Computed values

[DFT-r2SCAN] HfVMo (Imma): bulk modulus = 184 GPa
[DFT-r2SCAN] Cu3VTe3Se (#160): bulk modulus = 36 GPa